{"compound": "GaAlO₃", "space_group": "R32", "method": "DFT (r2SCAN)", "max. EO coefficient rij [pm/V]": 0.17, "largest EO figure of merit n³r [pm/V]": 1.11, "maximum electro-optic figure of merit n³r/ε (ε along the field) [pm/V]": 0.10}
{"compound": "zinc-blende beryllium selenide", "method": "DFT (r2SCAN)", "max. EO coefficient rij [pm/V]": 0.38, "largest EO figure of merit n³r [pm/V]": 5.02, "maximum electro-optic figure of merit n³r/ε (ε along the field) [pm/V]": 0.67}
{"compound": "wurtzite BeTe", "space_group": "P63mc", "method": "DFT (r2SCAN)", "max. EO coefficient rij [pm/V]": 0.27, "largest EO figure of merit n³r [pm/V]": 4.90, "maximum electro-optic figure of merit n³r/ε (ε along the field) [pm/V]": 0.59}
{"compound": "zinc-blende GeSi", "space_group": "F4̄3m", "method": "DFT (r2SCAN)", "max. EO coefficient rij [pm/V]": 0.10, "largest EO figure of merit n³r [pm/V]": 4.65, "maximum electro-optic figure of merit n³r/ε (ε along the field) [pm/V]": 0.36}
{"compound": "Zn₄OS₃", "space_group": "P4̄3m", "method": "DFT (r2SCAN)", "max. EO coefficient rij [pm/V]": 0.08, "largest EO figure of merit n³r [pm/V]": 0.95, "maximum electro-optic figure of merit n³r/ε (ε along the field) [pm/V]": 0.10}
{"compound": "Cu₂Al₂SeS₃", "space_group": "C2", "method": "DFT (r2SCAN)", "max. EO coefficient rij [pm/V]": 0.54, "largest EO figure of merit n³r [pm/V]": 8.42, "maximum electro-optic figure of merit n³r/ε (ε along the field) [pm/V]": 1.02}
{"compound": "melilite-type Sm₂Be₂GeO₇", "method": "DFT (r2SCAN)", "max. EO coefficient rij [pm/V]": 0.11, "largest EO figure of merit n³r [pm/V]": 0.82, "maximum electro-optic figure of merit n³r/ε (ε along the field) [pm/V]": 0.09}
{"compound": "Al2TeS2", "space_group": "I41md", "method": "r2SCAN and r2SCAN+rVV10", "max. EO coefficient rij [pm/V]": 0.56, "largest EO figure of merit n³r [pm/V]": 6.58, "maximum electro-optic figure of merit n³r/ε (ε along the field) [pm/V]": 0.89}
{"compound": "CuAlTeS", "space_group": "I2₁2₁2₁", "method": "DFT (r2SCAN)", "max. EO coefficient rij [pm/V]": 0.68, "largest EO figure of merit n³r [pm/V]": 13.8, "maximum electro-optic figure of merit n³r/ε (ε along the field) [pm/V]": 1.52}
{"compound": "beryllium sulphide", "space_group": "R3m", "method": "DFT (r2SCAN)", "max. EO coefficient rij [pm/V]": 0.29, "largest EO figure of merit n³r [pm/V]": 3.19, "maximum electro-optic figure of merit n³r/ε (ε along the field) [pm/V]": 0.45}